Task: estimate the HSE06 result for the (010) facet of CaHOAt (space group C2/m) (6.2 Å thick).
Answer: ionization potential 6.08 eV